When the band of the wag of SiH2 bonded to two Si (one mode per cell) at the reacting site after the step Si2H6(g) → Si2H5* + H* (at two bonded surface atoms (bare Si and bare Si)) on Si(110) covered with hydrogen except at the reacting site (1.3 nm² cell) is calculated with rev-vdW-DF2 (remark: the product may have lower forms), the ω$_{harm}$ is 702 cm⁻¹.
When a carbon–sulfur defect pair (C$_{\mathrm{O}}$–S$_{\mathrm{O}}$) in alpha-quartz silicon(IV) oxide (charge +1, C1 symmetry, local vibrational mode: the only one, in a phonon gap) is calculated with PBEsol at r²SCAN's lattice (remark: its lab check passed, but had no case like this), the harmonic vibrational wavenumber is 949 cm⁻¹.